Within r²SCAN+SOC, a (010)-oriented surface of orthorhombic Nb2 Zr1 (Fmmm) (4.9 Å film) (remark: doubtful) is found to have a density of states at the Fermi level of 1.615 states/eV per atom.

Within r²SCAN, a (100)-oriented surface of orthorhombic cobalt monoboride (Pnma) (10.2 Å film) is found to have a density of states at the Fermi level of 0.421 states/eV per atom.

A (010) slab of Si2 Ta1 Ti1 (about 10 Å thick (on the ordered crystal's own axes), with Hf for the outermost Ta) was studied in r²SCAN, where its density of states at the Fermi level equals 0.715 states/eV per atom.

A (001) slab of Ag2 Pd1 (about 9 Å thick ({110} on the underlying cubic axes), with Au for the outermost Ag) was studied in RPBE, where its density of states at the Fermi level equals 0.286 states/eV per atom.

A (110)-oriented surface of orthorhombic Al4 Au1 Cu1 (Cmme) (4.4 Å film) was studied in GGA-PBEsol (remark: doubtful), where its density of states at the Fermi level equals 0.759 states/eV per atom.

Within GGA-PBEsol, orthorhombic Cu1 W1 (Cmme) is found to have a density of states at the Fermi level of 0.528 states/eV per atom.

A (110)-oriented surface of α-molybdenum disilicide (9.0 Å film) was studied in GGA-PBEsol, where its density of states at the Fermi level equals 0.365 states/eV per atom.

A (0001)-oriented surface of hexagonal Mn3 Pt1 (P6_3/mmc) (7.9 Å film) was studied in GGA-PBE (remark: doubtful), where its density of states at the Fermi level equals 0.522 states/eV per atom.

A (010)-oriented surface of orthorhombic Ni1 Pt1 Si2 (Pmn2_1) (5.4 Å film) was studied in GGA-PBEsol, where its density of states at the Fermi level equals 0.688 states/eV per atom.

Within WC, a (010)-oriented surface of orthorhombic Hf1 Mo1 P2 (Imm2) (6.8 Å film) is found to have a density of states at the Fermi level of 0.768 states/eV per atom.

A two-dimensional (2D) nanosheet of monoclinic Mo1 Te4 W1 (Pm) (1 layer) was studied in PBE+D3(BJ), where its density of states at the Fermi level equals 0.197 states/eV per atom.

Within r²SCAN, δ′-dititanium nitride (I4_1/amd) is found to have a density of states at the Fermi level of 0.410 states/eV per atom.

The (010) surface of CdIn (Cmmm) (11.8 Å film) was studied in GGA-PBEsol (remark: doubtful), where its density of states at the Fermi level equals 0.494 states/eV per atom.

The (110) surface of LaB5C (P4mm) (8.8 Å film) was studied in GGA-PBE, where its density of states at the Fermi level equals 0.139 states/eV per atom.

Within GGA-PBEsol, the (010) surface of VCoCu (Imm2) (3.5 Å film) is found to have a density of states at the Fermi level of 1.275 states/eV per atom.

rhombohedral As1 Ga1 In1 Sb1 (R3m) was studied in RPBE, where its density of states at the Fermi level equals 0.097 states/eV per atom.

The (100) surface of PtCu5 (C2/m) (12.9 Å film) was studied in GGA-PBEsol, where its density of states at the Fermi level equals 0.365 states/eV per atom.

Within LDA, a (111)-oriented surface of bcc indium (8.8 Å film) (remark: doubtful) is found to have a density of states at the Fermi level of 0.319 states/eV per atom.

Within r²SCAN+rVV10, a sheet of FeNbSe4 (Cm) (2 layers) (remark: doubtful) is found to have a density of states at the Fermi level of 0.234 states/eV per atom.

Within PBEsol+D3(BJ)-ATM, a two-dimensional (2D) nanosheet of rhombohedral Ga1 S1 Te1 Tl1 (R3m) (4 layers) is found to have a density of states at the Fermi level of 0.250 states/eV per atom.

A (11-20)-oriented surface of trigonal Cr1 Se2 Ti1 (P-3m1) (3.6 Å film) was studied in GGA-PBE, where its density of states at the Fermi level equals 0.599 states/eV per atom, its spin polarisation near the Fermi level equals -40.75 % and its largest spin moment on one atom equals 3.602 μB.

A sheet of TiSnSe4 (P2/m) (4 layers) was studied in GGA-PBE, where its density of states at the Fermi level equals 0.285 states/eV per atom.

Within r²SCAN, B27 titanium monosilicide is found to have a density of states at the Fermi level of 0.229 states/eV per atom.

A (111)-oriented surface of awaruite (FeNi3) (6.0 Å film) was studied in r²SCAN (remark: doubtful), where its density of states at the Fermi level equals 0.497 states/eV per atom and its spin polarisation near the Fermi level equals -64.00 %.

Within GGA-PBE, a (001)-oriented surface of cubic nickel monosulfide (Fm-3m) (11.6 Å film) is found to have a density of states at the Fermi level of 0.918 states/eV per atom.

Within LDA, a sheet of WVS4 (Pmmn) (2 layers) is found to have a density of states at the Fermi level of 0.469 states/eV per atom.

Within GGA-PBEsol, the (101) surface of tetragonal BaNi2As2 (I4/mmm) (11.6 Å film) (remark: doubtful) is found to have a density of states at the Fermi level of 0.686 states/eV per atom.

The (010) surface of HfTiGe2 (P21/m) (11.4 Å film) was studied in r²SCAN+SOC, where its density of states at the Fermi level equals 0.456 states/eV per atom.

A (110)-oriented surface of tetragonal Co1 Ga2 Ru1 (P4/mmm) (8.2 Å film) was studied in GGA-PBEsol, where its density of states at the Fermi level equals 0.963 states/eV per atom.

Within GGA-PBEsol, a (100)-oriented surface of orthorhombic B2 Co1 Ni1 (Pmn2_1) (7.4 Å film) is found to have a density of states at the Fermi level of 0.693 states/eV per atom.

Within GGA-PBEsol, tetragonal In1 N2 Y1 (P4/mmm) is found to have a density of states at the Fermi level of 0.018 states/eV per atom.

A (111)-oriented surface of face-centered cubic metallic rhodium (8.7 Å film) was studied in GGA-PBE, where its density of states at the Fermi level equals 1.512 states/eV per atom.